According to binary-encounter-Bethe (BEB) theory on G0W0 levels//ωB97X-D3(BJ), gaseous InPhCl2 (name: dichloro(phenyl)indium) (remark: not checked against measurements) has an energy of the electron-impact ionisation cross-section maximum of 72 eV.
At the r²SCAN level, an O atom (bonded to 1 In, 2 Ga and 1 Zn; 3.36 Å from the defect) at an O vacancy with one H 2.3 Å away (charge +1; as H on metal; the missing O was bonded to 1 In, 1 Ga and 2 Zn; the metals nearest to the vacant site are Ga at 2.0 Å, Zn at 2.2 Å, Zn at 2.4 Å, In at 3.0 Å and Ga at 3.1 Å) in amorphous-phase InGaZnO4 (remark: such values missed their lab check; a learned potential made the glass; the sign means little, as η is near 1) shows a NQCC C_Q for ¹⁷O of 1.96 MHz and an electric-field-gradient (EFG) asymmetry η of 0.92.
According to r²SCAN, a pair made of Y at the La position and H in an interstitial position in A-La2O3 (in its lowest form at each charge) (remark: not checked against measurements) has a lowest diagonal component of the elastic dipole tensor in its principal axes, for charge state +1 and a Fermi level at the valence band edge (positive if it swells the crystal) of -4.4 eV, a second-largest principal value of the elastic dipole tensor Pij at q = +1 with the Fermi level at the valence band edge (positive sign for expansion) of 0.0 eV and a maximum eigenvalue of the elastic dipole tensor Pij for q = +1 and EF = E_VBM (positive = expansive) of 1.5 eV.
According to rev-vdW-DF2, Nb in place of one Mo atom 4.6 Å below the Mo/Si-terminated tetragonal MoSi2(110) surface has a height of Nb relative to the top atomic plane of the clean surface of -4.54 Å, an off-center displacement of Nb of 0.02 Å, a minimum Nb–Si interatomic distance of 2.63 Å, an atoms-in-molecules (AIM) charge of niobium of 0.70 e and a maximum host-atom displacement of 0.05 Å.
According to harmonic transition-state theory on RPBE//rev-vdW-DF2, the reaction Cu(P(CH3)3)(acac)* → Cu(CH3C(O)CHC(CH2)O)(P(CH3)3)* + H* on Al-terminated θ-CuAl2(001) precovered with 21.9 Cu per nm² (1.83 nm² cell, acac: acetylacetonate) (remark: the surface itself rearranges; counts from the reactant's rearranged layer; the top may be too high, as its layer is in a higher form than the reactant's; the layer is metastable; may be too fast, as any rise to the separated fragments isn't counted) has a log10 of the reactive sticking coefficient at 300 °C of -13.4.
According to optB88-vdW//rev-vdW-DF2, the reaction SiH3Cl* → SiH2Cl* + H* on Si-terminated IrSi(011) (axes b < a < c) precovered with 4.4 PF3 per nm² (1.57 nm² cell) (remark: the same calculation in rev-vdW-DF2 missed its lab check on clean surfaces' barriers; any barrier to entering the layer is left out) has an apparent activation energy relative to the gas-phase reactant of -0.10 eV.
According to HSE06, Fe at the Ti position in rutile TiO2 (net spin 5 μB at charge -1 and 4 μB at charge -2) (remark: depends on the cell's size; the host also self-traps holes; such values missed their lab check) has a FWHM at 0 K of the luminescence from hole capture by a centre of charge -2 of 0.47 eV.
At the HSE06 on r2SCAN geometries level, an H atom (of a hydroxyl; nearest O at 0.969 and 2.07 Å; its O has Zn at 1.97 Å (which has 5 O), Zn at 2.05 Å (5 O), Zn at 2.09 Å (5 O)) at interstitial H (charge +1; as a hydroxyl; nearest metals Zn at 2.4 Å, Zn at 2.5 Å, Zn at 2.5 Å, Zn at 2.6 Å and Zn at 2.6 Å) in amorphous In-Zn oxide (In:Zn = 1:5) (remark: such values missed their lab check, which had only other elements; a learned potential made the glass; includes a lasting rearrangement of the glass) shows a C_Q(²H) of 0.282 MHz and an electric-field-gradient (EFG) asymmetry η of 0.03.
At the r2SCAN ΔSCF on r2SCAN+rVV10 geometries level, a C atom (bonded to 3 H and O; C-O 1.40 Å) of intact adsorbed Al(OMe)3 on adsorbate-free Cu(111) (coverage 1.14 per nm²) (remark: its lab check passed, but had no case like this) shows a C 1s core-level binding energy (CLBE, Fermi-level reference, aligned to one measured peak) of 285.75 eV.
At the ωB97X-D3(BJ) level, the protonolysis reaction Ga(C2H5)3(g) + CH3SH(g) → Ga(C2H5)2(CH3S)(g) + C2H6(g) shows a R_Ga–C (reacting bond in reactant 1) of 1.98 Å, a Ga-C Mayer BO (reacting bond, reactant 1) of 1.01, an atomic charge of Ga in the first reactant from Hirshfeld population analysis of 0.50 e, a length of the reacting H–S bond in the second reactant of 1.34 Å and a Mayer bond order of the second reactant's reacting hydrogen–sulfur bond of 0.98.
At the PBEsol ΔSCF on r2SCAN+rVV10 geometries level, a C atom (in C5H8O2; bonded to 3 H and C; one of 2 alike) of reacted acetylacetone (enol) (inserted into a surface Si-Si bond) on Si(100)-2×1 surface saturated with H–Si–Si–NH2 dimers, all oriented the same way within a row (coverage 0.85 per nm²) (remark: not checked against measurements; other products may be lower) shows a core-level C 1s binding-energy shift relative to C bonded to 3 H and C in gaseous Hacac, a mean over 2 such atoms of -1.66 eV.
At the HSE06 ΔSCF on r2SCAN geometries level, a Zn atom (with a share of the trapped electrons; neighbours O at 1.93, 1.97 and 2.16 Å; nearest metal Zn at 2.38 Å; 1.95 Å from the defect) at an O vacancy (charge 0; the missing O was bonded to 5 Zn; nearest metals Zn at 1.9 Å, Zn at 2.0 Å, Zn at 2.1 Å, Zn at 2.4 Å and Zn at 2.6 Å) in Ga-Zn-O in the amorphous phase (Ga:Zn at. ratio 1:5) (remark: not checked against measurements; a learned potential made the glass) shows an EB(Zn 2p) − ⟨EB(Zn 2p, defect-free film)⟩ of -0.08 eV.
At the PBEsol ΔSCF on r2SCAN+rVV10 geometries level, a Cl atom (bonded to Si) of intact adsorbed SiHCl3 on adsorbate-free Al(111) (coverage 0.91 per nm²) (remark: not checked against measurements; partly dissociated, with a bond stretched by over 18%; at best metastable, as a reacted form is lower; a charge-transfer final state, so the main line may lie higher) shows a Cl 2p3/2 binding energy shift relative to Cl bonded to Si in gas-phase SiHCl3 (work function of the adsorbate-free surface added) of -3.30 eV.
At the r²SCAN level, B solute at the Σ9(221)[1-10] STGB in bcc W (one solute atom per 0.90 nm²) (remark: not checked against measurements) shows a ΔE_seg,FS from interstitial bulk W, minimum-energy site on either fracture surface, negative if bound of -2.86 eV.
According to PBEsol on HSE06 geometries, a pair made of Ti at the Hf position and Zr at the Hf position in monoclinic HfO2 in P2_1/c (charge -1, spin 1/2, about C1 symmetry, nucleus: Ti with 7 O at 2.03 to 2.32 Å, part of the defect and with the most spin) (remark: transition-metal guests' couplings missed their lab check; the orbital term is left out, and may be large) has a dipolar hyperfine constant T for ⁴⁷Ti (A∥ = a_iso + 2T) of 14.9 MHz.
At the HSE06 on r2SCAN geometries level, an O atom (bonded to 1 In and 2 Ga; 3.56 Å from the defect) at interstitial H (charge +1; as a hydroxyl; nearest metals Ga at 2.5 Å, Ga at 2.5 Å, Zn at 2.6 Å, In at 2.7 Å and In at 2.7 Å) in a-InGaZnO (In:Ga:Zn = 2:1:2) (remark: such values missed their lab check; a learned potential made the glass; includes a lasting rearrangement of the glass) shows a NQCC C_Q for ¹⁷O of 5.68 MHz.
According to HSE06, V_O in a-In-Ge-O (In:Ge = 5:1) (Fermi level at the conduction band minimum, against ½O2) (remark: a learned potential made the glass; not checked against measurements) has a standard deviation of the defect formation energy across sites (q = +2) of 0.69 eV.
At the ωB97M-V//ωB97X-D3(BJ) level, the reactant complex of the gas-phase reaction Hf(CH3)2Cp2 + HOSiH2OSiH2OH → Hf(OSiH2OSiH2OH)(CH3)2Cp + CpH (singlet; path: direct proton transfer from the second OH; second reactant: a molecular model of a pair of neighbouring silanols; surface modeled: silica) (remark: not checked against measurements) shows an enthalpy relative to the separated reactants at 298 K of -28.5 kJ/mol.
At the ωB97X-D3(BJ) level, an intermediate minimum on the potential energy surface for the gas-phase ligand exchange TaH2I3 + BH3 → TaH3I2 + BH2I (singlet, with both the old and the new bonds) shows a relative entropy at 298 K and 1 bar (vs. separated reactants) of -159.2 J/(mol K), a r_Ta–B (extra reactant–reactant bond) of 2.31 Å, a Ta–B Mayer BO (additional inter-reactant bond) of 0.44, a r_Ta–H (extra reactant–reactant bond) of 2.01 Å, a Ta–H Mayer BO (additional inter-reactant bond) of 0.29 and a total Hirshfeld charge of the reactant 1 fragment of 0.09 e.
At the HSE06 level, interstitial H in amorphous In-Si oxide (In:Si = 5:1) (155-atom sample no. 4) (remark: a learned potential made the glass; not checked against measurements; the RPA puts such levels lower in energy; the trap may ionise in a larger cell) shows a thermodynamic (+1/-1) level measured downwards from the conduction band minimum, with the site optimized separately for each charge state of -0.65 eV.
According to PBEsol ΔSCF on r2SCAN+rVV10 geometries, an O atom (bonded to N of the surface) of reacted O3 (split into H2NO (with NH2 from the slab, with no bond to the surface) and O2 (on Si)) on α-cristobalite SiO2(101) with 4.9 NH2 per nm² (coverage 0.61 per nm²) (remark: its lab check passed, but had no case like this; one of several forms of this termination; the surface is metastable, as it has a lower form; other products may be lower; less sure, as electrons probably drifted into a level that the hole pulls down) has a BE(O 1s) relative to E_vac of the surface prior to adsorption (single-line experimental calibration) of 537.71 eV and an O 1s BE shift from the substrate signal of 1.36 eV.
At the r2SCAN ΔSCF level, a pair made of Ca at the Al position and Zr at the Al position in w-AlN (charge 0, atom: Ca with 4 N at 2.19 to 2.23 Å, part of the defect) (remark: such values missed their lab check, which had only other elements) shows a ΔEB(Ca 2p) relative to Ca_Al (q = -1) of 0.65 eV, an initial-state contribution to the Ca 2p core-level shift relative to substitutional Ca on the Al site in charge state -1 of 0.68 eV and a Ca 2p XPS shift due to final-state effects (referenced to calcium substituting for aluminum in the -1 charge state) of -0.03 eV.
According to r2SCAN with half a core hole, an O atom (neighbours Ga at 1.98 Å (which has 6 O), In at 2.10 Å (6 O), In at 2.14 Å (6 O)) in In-Ga-O in the amorphous phase (In:Ga at. ratio 2:1) (defect-free, quenched sample 2, 1 eV broadening, energy scale calibrated to ZnO's measured peak) (remark: not checked against measurements; a learned potential made the glass) has an O K-edge XANES peak height (absolute cross section, peak 1 of 4) of 0.90 Mb, a peak absorption cross section at the oxygen K edge (2nd peak out of 4) of 1.15 Mb, a photoabsorption cross-section σ at the 3rd of 4 O K-edge peaks of 0.81 Mb and a cross section at the 4th of 4 maxima in the O K-edge XANES of 0.46 Mb.
According to HSE06, extra F atom at an interstitial site near the amorphous Al2O3/amorphous InGaZn4O7 interface (5.3 Å into the amorphous Al2O3 from interface 1, bonded to 2 Al at charge +1, bonded to 1 Al at charge -1) (remark: one site in one model; a metastable level; the glass itself may hold the carrier; includes a wider rearrangement of the stack; involves a charge at which the stack's own anions bond to each other; this method missed its lab check) has an Et − Ev (+1/0), a-InGaZn4O7 of 0.99 eV, a separation between the amorphous InGaZn4O7 conduction-band edge and the +1/0 trap level, EC − Et of 1.48 eV, an Et − Ev (+1/0), a-Al2O3 of 1.14 eV and a separation between the amorphous Al2O3 conduction-band edge and the +1/0 trap level, EC − Et of 4.30 eV.
According to PBE0-D3(BJ)/SMD//B3LYP-D4, the aqueous cleavage of the Si-Ge bond of SiH(GeH3)2-GeH3 (a cluster model of SiGe) by acid hydrolysis with H3O⁺ (3 further explicit waters, etchant at 1 mol/L, direct path with no adduct) (remark: this method missed its lab check; probably too high, as the hydronium must stay beside the bond) has a Gibbs free energy of the reactant complex relative to the separated reactants at 25 °C of 30.4 kJ/mol, a free-energy barrier from the separated reactants at 25 °C for forming Si–O and breaking Si–Ge with 2 H transfers of 170.7 kJ/mol and a Gibbs free energy of the product complex relative to the separated reactants at 25 °C of 9.5 kJ/mol.
According to r²SCAN, wurtzite ZnS with Ca on 33.3% of the cation sites (stress-free, one quasi-random Zn32Ca16S48 cell) (remark: not checked against measurements) has a clamped static relative permittivity perpendicular to the c axis of 8.89, a static k value along c at fixed strain of 10.58, an ε∞ (E ⊥ c) of 4.79 and a high-frequency dielectric constant parallel to the c axis of 4.88.
At the vdW-DF2 level, SiH3(NMe2) adsorbed on Co(0001), with a full layer of H in fcc hollows (coverage 1.19 per nm², intact) (remark: not checked against measurements) shows an electronic adsorption energy ΔE_ads, exothermic negative of -0.46 eV.
At the PBE0-D3(BJ)/SMD//B3LYP-D4 with 12 explicit outer waters level, [Fe(H2O)6]3+ + C6H12NO4- = [Fe(C6H12NO4)(H2O)2]2+ + 4 H2O (aqueous) (ligand, in any protonation state: bicinate) (remark: the same calculation in ωB97M-V/SMD missed its lab check; the method's mean absolute error on like measurements is 3.3 log units) shows a decadic logarithm of the complexation constant at 25 °C of 14.8.
According to LAK on r2SCAN geometries, an In atom (with a share of the trapped electrons; neighbours O at 2.06, 2.13, 2.15 and 2.45 Å; nearest metal Ga at 2.82 Å; 1.82 Å from the defect) at an O vacancy (charge 0; the missing O was bonded to 2 In and 2 Ga; nearest metals Ga at 1.5 Å, In at 1.8 Å, In at 2.2 Å, Ga at 2.5 Å and Ga at 3.7 Å) in In-Ga-O in the amorphous phase (In:Ga at. ratio 1:2) (remark: such values missed their lab check, which had only other elements; a learned potential made the glass) has a C_Q (e²qQ/h) of ¹¹⁵In of 358 MHz and an electric-field-gradient (EFG) asymmetry η of 0.66.
According to harmonic transition-state theory on rev-vdW-DF2, the reaction CH3CH(CH3)OH* → CH3CH(CH3)O* + H* on Ru(0001) precovered with 2.9 CH2CHCH2 per nm² (1.02 nm² cell) (remark: this method missed its lab check on clean surfaces' barriers; may be too fast, as any rise to the separated fragments isn't counted) has a log₁₀ of the forward rate constant kf (s⁻¹) at 200 °C of 9.9, a log₁₀ of the forward rate constant kf (s⁻¹) at 300 °C of 10.4 and a log₁₀ of the forward rate constant kf (s⁻¹) at 400 °C of 10.8.
At the TASK on r2SCAN geometries level, InAlP2, P-4m2 phase, with 3.12% of P replaced by Te (6.8 × 10^20 cm^-3) (ordered alloy, periodic array of neutral dopants, at the undoped r2SCAN lattice, no spin-orbit coupling) (remark: not checked against measurements) shows an impurity scattering potential for electrons (rms matrix element times cell volume) at q = 1.11 Å⁻¹ and 0.14 eV from the conduction band edge of 120 eV Å³.
According to r²SCAN, an O atom (bonded to 3 Ga; 3.28 Å from the defect) at interstitial H (charge +1; as a hydroxyl; nearest metals Ga at 2.3 Å, Zn at 2.3 Å, Ga at 2.7 Å, Ga at 3.0 Å and Ga at 3.6 Å) in Ga-Zn-O in the amorphous phase (Ga:Zn at. ratio 5:1) (remark: such values missed their lab check; a learned potential made the glass) has a NQCC C_Q for ¹⁷O of 5.43 MHz and an electric-field-gradient (EFG) asymmetry η of 0.21.